Calculated properties

Formula	Symmetry	Functional	Remark	Result
PtK$_{3}$P$_{2}$	C2/c	r²SCAN+rVV10	-	real part of the dielectric function at 633 nm 5.5; imaginary permittivity ε″ at 633 nm 5.2
β-PrZnPO	R-3m	HSE06	4f levels left out	calculated band gap 1.98 eV
PuCuAcO$_{6}$	C2	r2SCAN	-	average volume per atom 15.0 Å³ per atom
RhAgLiF$_{5}$	C2/c	r2SCAN	-	r2SCAN band gap without spin-orbit coupling 1.74 eV